reaction Ir(EtCp)(chd)* → Ir(EtCp)* + chd* on Ir(111) precovered with 5.6 NH per nm², 1.61 nm² cell, chd: 1,3-cyclohexadiene by RPBE//rev-vdW-DF2 (remark: the surface itself rearranges; counts from the reactant's rearranged layer; the top may be too high, as its layer is in a higher form than the reactant's; the search may have missed a lower arrangement of the layer; the clean surface's value is doubtful; DFT didn't follow the whole path; it binds differently on the clean surface) → TS energy shift, covered minus clean surface, gas-referenced 1.65 eV
bixbyite indium oxide (Ia$\bar{3}$), complex formed by In-site Al and O-site N (Al$_{\mathrm{In}}$–N$_{\mathrm{O}}$), charge 0, spin 1/2, on the In site with 6 O at a mean 2.18 Å, about C1 symmetry, nucleus: Al with 5 O at 1.96 to 2.02 Å and 1 N at 2.01 Å, part of the defect, 2.01 Å from the atom with the most spin by HSE06 (remark: the isotropic part lacks core polarization) → smallest-magnitude principal component of A(²⁷Al) -25.4 MHz, ²⁷Al principal hyperfine constant A$_{ii}$ (middle in magnitude) -27.1 MHz, largest-magnitude principal value of the ²⁷Al hyperfine tensor -27.4 MHz
monoclinic zirconia (P2$_{1}$/c), complex formed by Zr-site Ge and interstitial O (Ge$_{\mathrm{Zr}}$–O$_{\mathrm{i}}$), charge 0, at a 4-fold site of O, C1 symmetry, atom: the defect's O, with 1 O, 1 Ge and 2 Zr as neighbours by r2SCAN (remark: the structure may be metastable in r2SCAN) → highest local vibrational mode (LVM) frequency with only this atom allowed to move 719 cm⁻¹, second-highest vibrational wavenumber from the single-atom partial Hessian (all other atoms frozen) 550 cm⁻¹, Einstein wavenumber along the softest principal axis (all other atoms fixed) 245 cm⁻¹
amorphous InGaZnO$_{4}$ with a surface OH density of 6.9 nm⁻², band of the Ga-O stretch of O bonded to Ga and Si (one mode per cell) at the reacting site after the step O-SiH3* + H2O → O-SiH2(OH)* + H2 (earlier: SiH3(NiPr2) binds at O-H and loses NiPr2 as HNiPr2), cell area 1.2 nm² by rev-vdW-DF2 (remark: such values missed their lab check in r2SCAN+rVV10; one small patch, and a learned potential made the glass; the product may have lower forms) → harmonic wavenumber 516 cm⁻¹
gaseous Mg(iPr-amd)2, name: bis(N,N'-diisopropylacetamidinato)magnesium by G0W0@ωB97X-D3(BJ)//ωB97X-D3(BJ) (remark: not checked against measurements) → binding energy of occupied level 14, counted from the highest, with levels of like energy grouped 14.4 eV, binding energy of occupied level 15, counted from the highest, with levels of like energy grouped 15.0 eV, binding energy of occupied level 16, counted from the highest, with levels of like energy grouped 15.7 eV, binding energy of occupied level 17, counted from the highest, with levels of like energy grouped 16.4 eV, binding energy of occupied level 18, counted from the highest, with levels of like energy grouped 17.0 eV, binding energy of occupied level 19, counted from the highest, with levels of like energy grouped 18.5 eV
C-doped BP (F-43m, 6.25% of B sites substituted, 2.7×10²¹ cm⁻³), neutral dopants in a periodic supercell, undoped r2SCAN lattice parameters, without SOC by LAK on r2SCAN geometries (remark: the same calculation in HSE06 missed its lab check) → electron Drude effective mass 0.467 m_0, unscreened plasma frequency 2.81 eV
β-silicon nitride, complex formed by Si-site Hf and Si-site P (Hf$_{\mathrm{Si}}$–P$_{\mathrm{Si}}$), charge 0, spin 1/2, about C1 symmetry, nucleus: Si with 4 N at 1.73 to 1.74 Å, 4.61 Å from the atom with the most spin by DD-PBE0 on HSE06 geometries (remark: this charge is never the stable one; the isotropic part lacks core polarization) → A$_{iso}$(²⁹Si) -62.3 MHz, A$_{dip}$(²⁹Si) (A∥ = A$_{iso}$ + 2A_dip) -3.92 MHz
Zn atom inserted into amorphous ZrSiO$_{4}$, charge state +2, averaged over cells by DD-PBE0 on r2SCAN geometries (remark: not checked against measurements; a learned potential made the glass) → E$_{m}$ for migration 10 Å away from the lowest-energy site 1.87 eV
the reaction chd* → cyclo[CH2CHCHCHCHCH]* + H* on Mo(110) precovered with 1.8 CH2CHCHCH2 per nm², 1.12 nm² cell, chd: 1,3-cyclohexadiene by optB88-vdW//rev-vdW-DF2 (remark: the same calculation in rev-vdW-DF2 missed its lab check on clean surfaces' barriers; the layer has a lower arrangement that the search missed) → transition-state energy relative to the adsorbed reactant 0.23 eV, TS energy shift, covered minus clean surface, gas-referenced 0.12 eV
a-In–Ga–Zn–O with cation ratio In:Ga:Zn = 1:2:1, Ga atom (bonded to 4 O; 2.85 Å from the defect) at an O vacancy (charge +2; the missing O was bonded to 1 In, 1 Ga and 1 Zn; nearest metals Zn at 2.5 Å, In at 2.8 Å, Ga at 2.9 Å, Ga at 3.2 Å and Zn at 3.3 Å) by r2SCAN (remark: such values missed their lab check; a learned potential made the glass) → ⁷¹Ga quadrupole coupling constant (C_Q) 22.1 MHz, asymmetry parameter η of the electric field gradient tensor 0.27
Si$_{2}$H$_{6}$* + Cl* → SiH$_{3}$SiH$_{2}$* + HCl* reaction on Co/Si-terminated CoSi(100) predosed to 8.5 Cl per nm², surface cell area 1.17 nm² by r2SCAN+rVV10//rev-vdW-DF2 (remark: not checked against measurements; the surface itself rearranges; it may split as it lands; the layer rearranges into a higher form than its reference, and a lower one may exist; the slab's lower magnetic state isn't used) → ΔE$_{r}$ (each adsorbed species calculated separately) -0.03 eV
reaction H2* + I* → HI* + H* on Al-terminated Al3Ta(110) precovered with 6.5 I per nm², surface cell area 1.4 nm² by RPBE//rev-vdW-DF2 (remark: the layer rearranges into a higher form than its reference, and a lower one may exist; an adsorbed state may be short-lived; the layer has a lower arrangement that the search missed; only an estimate, as no saddle converged) → E$_{TS}$ − E$_{IS}$, with the reactants adsorbed separately as the initial state 1.12 eV
Ru$_{36}$Si$_{54}$N$_{10}$ in the amorphous state, quenched from the liquid, stationary atoms by PBEsol + Kubo-Greenwood (remark: the same calculation in r2SCAN missed its lab check on glasses; the true value may be far higher, owing to localization; glasses richer in Si come out far too low; quenched so fast that a real film may be bonded otherwise; a learned potential made the glass) → residual dc resistivity 673 uOhm cm
α-cobalt, Pt–vacancy pair (Pt$_{\mathrm{Co}}$–V$_{\mathrm{Co}}$), in the lowest-energy configuration along its migration path by PBEsol (remark: a rival form or path lies close; the same calculation in RPBE missed its lab check) → algebraically smallest eigenvalue of P$_{ij}$, the elastic dipole tensor (positive if the crystal expands) 0.9 eV, second-largest principal component of the elastic dipole tensor (positive if the defect expands the lattice) 4.1 eV, highest principal component of the elastic dipole tensor, P$_{max}$ (positive for expansion of the host) 4.7 eV
oxidation of the Ge–Si bond in Ge(OH)$_{3}$-SiH$_{3}$ (a cluster model of SiGe) by aqueous H$_{2}$O$_{2}$ in the presence of F⁻, alternative pathway (not the lowest found), stepwise oxidation, +3 explicit H2O, 1 M etchant preassociated by r2SCAN-D4/SMD//B3LYP-D4 (remark: this method missed its lab check; ωB97M-V's barriers for Ge and SiGe are far above those from measured etch rates) → Gibbs free energy barrier at 25 °C (largest rise from the reactants or any preceding minimum) 51.8 kJ/mol
4H-silicon carbide, complex formed by C-site P and Si-site vanadium, 4H polytype, charge 0, spin 1, on the quasi-cubic site of C and the quasi-cubic site of Si, about C3v symmetry, nucleus: P with 3 Si at 2.15 to 2.16 Å and 1 V at 2.28 Å, part of the defect, 2.28 Å from the atom with the most spin by r2SCAN on HSE06 geometries → spin density integrated over the atom's Voronoi cell 0.031 electrons
HZO (HfZrO$_{4}$) (Pc), complex formed by Hf-site Al and O-site N (Al$_{\mathrm{Hf}}$–N$_{\mathrm{O}}$), polar orthorhombic phase, Hf and Zr in alternate (001) planes, charge +3, spin 1/2, on the O site with 2 Hf and 1 Zr at a mean 2.11 Å, about C1 symmetry, nucleus: Zr with 7 O at 2.09 to 2.28 Å, 3.19 Å from the atom with the most spin by PBEsol on HSE06 geometries (remark: the isotropic part lacks core polarization) → b(⁹¹Zr) (axial hf coupling, A∥ = a + 2b) -1.88 MHz
gaseous TeMePh, name: methyl(phenyl)tellurium by binary-encounter-Bethe (BEB) theory on G0W0 levels//ωB97X-D3(BJ) (remark: this method missed its lab check) → maximum total EI cross section 23.2 Å²
one O atom on free-standing monolayer h-BN with a single B vacancy whose 3 rim atoms are replaced by O, at the penetration transition state by r2SCAN+rVV10 (remark: bonds of the sheet break open; changing places with one of the sheet's atoms may be far easier) → harmonic frequency of the adsorbate's highest mode (frozen substrate) 1116 cm⁻¹, ω$_{harm}$ of the guest (2nd highest mode, fixed sheet) 592 cm⁻¹, 3rd highest harmonic wavenumber of the guest with the sheet frozen 109 cm⁻¹
the aqueous cleavage of the Si-Si bond of Si(OH)3-Si(SiH3)3 (a cluster model of silicon) by water, 3 further explicit waters, in pure water, an alternative to the lowest path found, associative path by ωB97M-V/SMD//B3LYP-D4 (remark: this method missed its lab check) → Gibbs free energy barrier at 25 °C (largest rise from the reactants or any preceding minimum) 71.6 kJ/mol
gaseous Cr(CO)4(OH2), name: aquatetracarbonylchromium by ωB97M-V//ωB97X-D3(BJ) → negative-ion energy change on relaxing from the neutral's geometry -0.37 eV
cubic diamond (carbon), complex formed by a substitutional Mg atom and a substitutional Sn atom (Mg$_{\mathrm{C}}$–Sn$_{\mathrm{C}}$), charge +2, spin 1, about C3v symmetry, nucleus: Sn with 6 C at 2.01 to 2.29 Å and 1 Mg at 2.25 Å, part of the defect, 2.01 Å from the atom with the most spin by r2SCAN on HSE06 geometries (remark: probably depends on the cell's size; the isotropic part lacks core polarization) → a$_{iso}$(¹¹⁹Sn) 782 MHz, anisotropic part (A∥ − a)/2 of the ¹¹⁹Sn hyperfine interaction 17.3 MHz
reaction Hf(CH3)2Cp2* → Hf(CH3)Cp2* + CH3* on Si-terminated HfSi(210) (axes b < c < a) by rev-vdW-DF2 (remark: this method missed its lab check; the barrier may be too low, as DFT didn't follow the whole path) → transition-state energy relative to the adsorbed reactant 0.69 eV, E$_{TS}$ relative to the gas-phase reactant -0.58 eV
reaction Rh(MeCp)(chd)(g) + 5/4 chd(g) → Rh(s) + 13/4 C6H6(g) + 11/4 H2(g), chd: 1,3-cyclohexadiene by CCSD(T) with measured sublimation enthalpies → ΔH(298 K) of reaction -0.57 eV
titanium carbide (TiC) (Fm$\bar{3}$m), bound S–vacancy pair, with the vacancy on the C site, by r2SCAN (remark: not checked against measurements; the lowest interstitial has a host atom off its site, which may take a high barrier to reach; in the undisturbed crystal it would dissolve less, bind to vacancies much more strongly and perhaps move faster) → log10 of the vacancy concentration per host atom required to trap 50% of the S at 100 °C -55.7, log10 of the vacancy concentration per host atom required to trap 50% of the S at 400 °C -30.3, log10 of the vacancy concentration per host atom required to trap 50% of the S at 800 °C -18.5
Si(110) with a monolayer of H (one on each outermost Si atom), etch step (*Si)(*SiH)2Si(OH) + H2O(g) + NH3(g) → (*SiH)2Si(OH)2 + *SiH + NH3(g) (H2O breaking the Si-Si back bond, with NH3 as the proton's relay), 1.25 nm² surface cell by HSE06-D3(BJ)//r2SCAN+rVV10 with a CCSD(T) cluster correction (remark: not checked against measurements) → energy change on co-adsorbing the two unreacted molecules (negative means bound) -0.79 eV, energy of the separated products relative to the separated reactants -0.46 eV, reaction energy before product desorption (relative to isolated reactants) -0.63 eV, desorption energy E$_{des}$ of the volatile product 0.17 eV
the reaction CH3CH2I* → CH3CHI* + H* on Ru(0001) precovered with 5.9 CH3 per nm², 1.02 nm² cell by optB88-vdW//rev-vdW-DF2 (remark: the same calculation in rev-vdW-DF2 missed its lab check on clean surfaces' barriers; the barrier may be too high, as the path starts above the reactants' lowest state; the clean surface's value is doubtful) → TS energy shift, covered minus clean surface, gas-referenced 1.17 eV
clean GaN(10$\bar{1}$0) surface, ordered monolayer of the carboxylic acid C9H18O2 (R-COOH → RCOO* + H*, R = octyl, H* on a surface anion), 2.43 molecules/nm², 2 per cell by optB88-vdW on rev-vdW-DF2 geometries (remark: not checked against measurements) → per-molecule reaction energy ΔE$_{r}$ (from the uncoated surface and gaseous reactant, ΔE$_{r}$ < 0 favorable) -4.32 eV
an O vacancy near the interface of Al2SiO5 on GaN(0001), 3.7 Å into the amorphous Al2SiO5 from interface 2, the N face, (000-1), of GaN against Al2SiO5, at a site bonded to 1 Al + 1 Si, Fermi level at the VBM of GaN, against O2 molecules by HSE06 (remark: one site in one model; not checked against measurements) → defect formation energy in charge state +1 2.25 eV
titanium monosilicide (TiSi) (Pnma), Br in an interstitial position (Br$_{\mathrm{i}}$), Br pushes one Si aside and takes its lattice position, Br$_{2}$ atmosphere at 1 bar, barring compound formation by r2SCAN (remark: not checked against measurements; the lowest interstitial has a host atom off its site, which may take a high barrier to reach; in the undisturbed crystal it would dissolve less, bind to vacancies more strongly and perhaps move faster; the small cell strains the interstitial, raising its energy) → common logarithm of the equilibrium Br-to-host atom ratio in solid solution at 100 °C -93.8, common logarithm of the equilibrium Br-to-host atom ratio in solid solution at 400 °C -54.1, common logarithm of the equilibrium Br-to-host atom ratio in solid solution at 800 °C -35.6
Ge(111) covered by 1 ML F (one per top Ge atom), etch step (*Ge)3GeF + Cl2(g) → (*Ge)2GeClF + *GeCl (Cl2 breaking the Ge-Ge back bond), 1.25 nm² surface cell by RPBE//r2SCAN+rVV10 (remark: not checked against measurements) → lowest reaction energy found among the sites, separated reactants to product 0.52 eV
hydrogenated amorphous silicon carbide (SiC:H) with 42% H (modelled as Si40C44H60), reaction Si-CH3 + H2S → Si-SH + CH4 of one molecule with one Si-CH3 bond, at one 1.88 Å bond picked as typical, with the attacked Si bonded to 4 C, and the leaving C to 3 H and 1 Si at angles of 106°, 108° and 120° to the bond, before the molecule comes by r2SCAN+rVV10 (remark: the glass is a bond-switching model) → Bader charge on the attacked Si atom 2.78 e, Bader effective charge of the departing C atom -0.73 e